Simulation summary

Crystal & Space group & Case & Method & Result \\
\hline
WVSe4 & P-6m2 & - & r²SCAN & magnetic moment per atom 0.16 μB/atom \\
tetragonal NaTaSO2 & P4/mmm & +1% biaxial strain in the (110) plane & GW (G0W0 from PBE) & computed band gap Eg 2.35 eV \\
tetragonal Ru5Co2MnNi2 & P4/mmm & on the lattice of Fe5Co2MnNi2 & PBEsol & avg. NN distance rNN 2.413 angstrom; mean distance d_avg of the 14 nearest atoms from the Ru site 2.585 angstrom \\
ScFe5 & P6/mmm & at 4 GPa & PBE & mean atomic volume 12.9 Å³/atom \\
monoclinic Pb3Ge7 & Cm & - & PET-MAD-S 1.6 (machine-learned potential) & bulk modulus B 48 GPa \\
HgMg2SeTe2 & P3m1 & +1.2% biaxial strain in the (0001) plane & GW (G0W0 from PBE) & computed min. direct gap 0.864 eV \\
rhombohedral PbSnSe2 & R-3m & on the lattice of PbSnS2 & PBE & lowest optical-branch frequency at the BZ center (negative for an imaginary mode) 73.24 cm-1 \\
tetragonal TiAl & P4/nmm & - & PET-OMat-S (machine-learned potential) & mean atomic volume 16.6 Å³/atom \\
YAl2BO6 & R32 & on the lattice of LaAl2BO6 & PBEsol & computed band gap Eg 3.10 eV \\
Sr2HfSnO6 & C2/m & - & PBEsol & computed band gap Eg 4.09 eV \\
LiIrIn2 & Fm-3m & - & PBE & elastic stiffness constant C44 68.74 GPa; ν (Hill average) 0.334; polycrystalline longitudinal sound velocity 3.922 km/s; polycrystalline transverse sound velocity 1.958 km/s; Debye temperature derived from elastic moduli 252.5 K \\
orthorhombic Hf2ZrVO8 & Cmmm & -3.6% biaxial strain in the (001) plane & r²SCAN & distance from Zr to its farthest first-shell neighbor 2.113 angstrom; out-of-plane strain ε⊥ for the (001) orientation 2.912 % \\
cubic TiSiO4 & F-43m & - & PBE & average electron effective mass 3.75 m0 \\
trigonal WNbS2Te2 & P3m1 & - & rev-vdW-DF2 & mean atomic volume 22.8 Å³/atom \\
tetragonal TiO2 & P4_2/nmc & - & MACE-MPA-0 (machine-learned potential) & energy relative to the P21/c phase 66.34 meV/atom \\
rhombohedral Zr3O & R32 & - & PBE & density of states within about 0.4 eV of the Fermi energy 0.653 states/eV per atom \\